First-principles data

Li2GdTmF8 in I-4 by r2SCAN shifted to the HSE06 gap -> refractive index n (λ → ∞) 1.46, high-frequency dielectric constant 2.13, index of refraction n for 589 nm light 1.47, double refraction at long wavelengths 0.011, birefringence at a wavelength of 589 nm 0.012, Vd 130
Cr2Ti3Sb(PO4)6 in P1 by r2SCAN+U shifted to the HSE06 gap -> refractive index n (λ → ∞) 1.86, high-frequency dielectric constant 3.45, index of refraction n for 589 nm light 1.92, double refraction at long wavelengths 0.068, birefringence at a wavelength of 589 nm 0.189, threshold energy for direct absorption of 1 per micrometer 1.84 eV
La3MoO7 in P212121 by r2SCAN+U shifted to the HSE06 gap -> refractive index n (λ → ∞) 2.20, high-frequency dielectric constant 4.82, index of refraction n for 589 nm light 2.34, double refraction at long wavelengths 0.061, birefringence at a wavelength of 589 nm 0.109, threshold energy for direct absorption of 1 per micrometer 2.18 eV
Hg(AsF6)F in P21/c by r2SCAN+rVV10 shifted to the HSE06 gap -> refractive index n (λ → ∞) 1.53, high-frequency dielectric constant 2.33, index of refraction n for 589 nm light 1.54, double refraction at long wavelengths 0.067, birefringence at a wavelength of 589 nm 0.073, Vd 55
Cs2NaCmBr6 in Fm-3m by r2SCAN+rVV10 shifted to the HSE06 gap -> refractive index n (λ → ∞) 1.72, high-frequency dielectric constant 2.97, index of refraction n for 589 nm light 1.75, Vd 40, threshold energy for direct absorption of 1 per micrometer 5.56 eV, theoretical onset–gap separation (E_onset − E_gap) 0.14 eV
Sr5Sn2As6 in Pbam by r2SCAN+rVV10 shifted to the HSE06 gap -> refractive index n (λ → ∞) 3.20, high-frequency dielectric constant 10.3, index of refraction n for 589 nm light 3.60, double refraction at long wavelengths 0.147, birefringence at a wavelength of 589 nm 0.143, threshold energy for direct absorption of 1 per micrometer 0.91 eV
Fr2TlCeF6 in Fm-3m by r2SCAN+U shifted to the HSE06 gap -> refractive index n (λ → ∞) 1.59, high-frequency dielectric constant 2.51, index of refraction n for 589 nm light 1.60, Vd 52, threshold energy for direct absorption of 1 per micrometer 5.42 eV, theoretical onset–gap separation (E_onset − E_gap) 1.66 eV
CdBeTe2 in Pmn21 by r2SCAN+rVV10 shifted to the HSE06 gap -> refractive index n (λ → ∞) 2.67, high-frequency dielectric constant 7.14, index of refraction n for 589 nm light 2.91, double refraction at long wavelengths 0.112, birefringence at a wavelength of 589 nm 0.146, threshold energy for direct absorption of 1 per micrometer 2.73 eV
Ba4OI6 in P63mc by r2SCAN shifted to the HSE06 gap + spin-orbit coupling -> refractive index n (λ → ∞) 1.99, high-frequency dielectric constant 3.94, index of refraction n for 589 nm light 2.04, double refraction at long wavelengths 0.007, birefringence at a wavelength of 589 nm 0.009, Vd 24
Mg14MnFeO16 in Pmmm by r2SCAN+U shifted to the HSE06 gap -> refractive index n (λ → ∞) 1.77, high-frequency dielectric constant 3.14, index of refraction n for 589 nm light 1.79, double refraction at long wavelengths 0.019, birefringence at a wavelength of 589 nm 0.024, Vd 45
K3Tl2AgCl6 in C2/m by r2SCAN+rVV10 shifted to the HSE06 gap -> refractive index n (λ → ∞) 1.80, high-frequency dielectric constant 3.23, index of refraction n for 589 nm light 1.84, double refraction at long wavelengths 0.018, birefringence at a wavelength of 589 nm 0.020, Vd 29
MgSbSe2Br in C2/m by r2SCAN+rVV10 shifted to the HSE06 gap -> refractive index n (λ → ∞) 2.80, high-frequency dielectric constant 7.84, index of refraction n for 589 nm light 3.17, double refraction at long wavelengths 0.426, birefringence at a wavelength of 589 nm 0.674, threshold energy for direct absorption of 1 per micrometer 2.39 eV
CrP2O6 in C2/c by r2SCAN+U shifted to the HSE06 gap -> refractive index n (λ → ∞) 1.60, high-frequency dielectric constant 2.56, index of refraction n for 589 nm light 1.61, double refraction at long wavelengths 0.032, birefringence at a wavelength of 589 nm 0.032, Vd 71
K2TlNpO5 in Immm by r2SCAN shifted to the HSE06 gap + spin-orbit coupling -> refractive index n (λ → ∞) 1.99, high-frequency dielectric constant 3.95, index of refraction n for 589 nm light 2.07, double refraction at long wavelengths 0.059, birefringence at a wavelength of 589 nm 0.082, threshold energy for direct absorption of 1 per micrometer 2.68 eV
bismuth chromite in Pnma by r2SCAN+U shifted to the HSE06 gap -> refractive index n (λ → ∞) 2.53, high-frequency dielectric constant 6.40, index of refraction n for 589 nm light 2.64, double refraction at long wavelengths 0.027, birefringence at a wavelength of 589 nm 0.031, Vd 18
C30H30N2O16Tm2 in P-1 by r2SCAN+rVV10 shifted to the HSE06 gap -> refractive index n (λ → ∞) 1.72, high-frequency dielectric constant 2.96, index of refraction n for 589 nm light 1.76, double refraction at long wavelengths 0.057, birefringence at a wavelength of 589 nm 0.065, Vd 24
Rb4BiPu3Se8 in R-3m by r2SCAN+rVV10 shifted to the HSE06 gap -> refractive index n (λ → ∞) 2.31, high-frequency dielectric constant 5.33, index of refraction n for 589 nm light 2.46, double refraction at long wavelengths 0.212, birefringence at a wavelength of 589 nm 0.304, threshold energy for direct absorption of 1 per micrometer 2.57 eV
Cs2AgLuF6 in Fm-3m by r2SCAN shifted to the HSE06 gap -> refractive index n (λ → ∞) 1.55, high-frequency dielectric constant 2.40, index of refraction n for 589 nm light 1.56, Vd 78, threshold energy for direct absorption of 1 per micrometer 6.28 eV, theoretical onset–gap separation (E_onset − E_gap) 1.00 eV
Na2LaAcS4 in P2/m by r2SCAN+rVV10 shifted to the HSE06 gap -> refractive index n (λ → ∞) 2.20, high-frequency dielectric constant 4.82, index of refraction n for 589 nm light 2.30, double refraction at long wavelengths 0.109, birefringence at a wavelength of 589 nm 0.127, Vd 15
LuCr4Am3O12 in Pm by r2SCAN+U shifted to the HSE06 gap -> refractive index n (λ → ∞) 2.19, high-frequency dielectric constant 4.82, index of refraction n for 589 nm light 2.26, double refraction at long wavelengths 0.040, birefringence at a wavelength of 589 nm 0.067, Vd 19
RbKTcCl6 in P-31c by r2SCAN+rVV10 shifted to the HSE06 gap -> refractive index n (λ → ∞) 1.76, high-frequency dielectric constant 3.09, index of refraction n for 589 nm light 1.81, double refraction at long wavelengths 0.001, birefringence at a wavelength of 589 nm 0.006, Vd 18
Sr3Fe2IrO9 in P-3m1 by r2SCAN+U shifted to the HSE06 gap -> refractive index n (λ → ∞) 2.48, high-frequency dielectric constant 6.16, index of refraction n for 589 nm light 3.06, double refraction at long wavelengths 0.004, birefringence at a wavelength of 589 nm 0.278, threshold energy for direct absorption of 1 per micrometer 2.02 eV
K2Mn3(HPO3)4 in R-3m by r2SCAN+U shifted to the HSE06 gap -> refractive index n (λ → ∞) 1.66, high-frequency dielectric constant 2.75, index of refraction n for 589 nm light 1.67, double refraction at long wavelengths 0.012, birefringence at a wavelength of 589 nm 0.012, Vd 61
Tl2GeF6 in P-3m1 by r2SCAN shifted to the HSE06 gap -> refractive index n (λ → ∞) 1.72, high-frequency dielectric constant 2.95, index of refraction n for 589 nm light 1.75, double refraction at long wavelengths 0.023, birefringence at a wavelength of 589 nm 0.025, Vd 39
KAg2Cl3 in Cmcm by r2SCAN+rVV10 shifted to the HSE06 gap -> refractive index n (λ → ∞) 1.76, high-frequency dielectric constant 3.08, index of refraction n for 589 nm light 1.79, double refraction at long wavelengths 0.066, birefringence at a wavelength of 589 nm 0.072, Vd 29
Ba2SnAsP in P21/m by r2SCAN+rVV10 shifted to the HSE06 gap -> refractive index n (λ → ∞) 3.54, high-frequency dielectric constant 12.5, index of refraction n for 589 nm light 3.98, double refraction at long wavelengths 0.615, birefringence at a wavelength of 589 nm 1.030, threshold energy for direct absorption of 1 per micrometer 0.64 eV
Rb4SnSiSe6 in P1 by r2SCAN+rVV10 shifted to the HSE06 gap -> refractive index n (λ → ∞) 2.06, high-frequency dielectric constant 4.25, index of refraction n for 589 nm light 2.17, double refraction at long wavelengths 0.126, birefringence at a wavelength of 589 nm 0.152, Vd 12
cubic silicon pyrophosphate in Pa-3 by r2SCAN shifted to the HSE06 gap -> refractive index n (λ → ∞) 1.58, high-frequency dielectric constant 2.51, index of refraction n for 589 nm light 1.59, Vd 94, threshold energy for direct absorption of 1 per micrometer 9.05 eV, theoretical onset–gap separation (E_onset − E_gap) 1.11 eV
NaTl2IrF6 in Fm-3m by r2SCAN shifted to the HSE06 gap -> refractive index n (λ → ∞) 1.77, high-frequency dielectric constant 3.15, index of refraction n for 589 nm light 1.80, Vd 42, threshold energy for direct absorption of 1 per micrometer 4.14 eV, theoretical onset–gap separation (E_onset − E_gap) 0.49 eV
Rb3La(PO4)2 in P-3m1 by r2SCAN shifted to the HSE06 gap -> refractive index n (λ → ∞) 1.62, high-frequency dielectric constant 2.63, index of refraction n for 589 nm light 1.64, double refraction at long wavelengths 0.003, birefringence at a wavelength of 589 nm 0.004, Vd 60
CuTi3V2(PO4)6 in P1 by r2SCAN+U shifted to the HSE06 gap -> refractive index n (λ → ∞) 1.90, high-frequency dielectric constant 3.62, index of refraction n for 589 nm light 2.07, double refraction at long wavelengths 0.174, birefringence at a wavelength of 589 nm 0.403, threshold energy for direct absorption of 1 per micrometer 1.65 eV
Tl2OsBr6 in I4/mmm by r2SCAN+rVV10 shifted to the HSE06 gap -> refractive index n (λ → ∞) 2.36, high-frequency dielectric constant 5.57, index of refraction n for 589 nm light 2.62, double refraction at long wavelengths 0.146, birefringence at a wavelength of 589 nm 0.221, threshold energy for direct absorption of 1 per micrometer 1.57 eV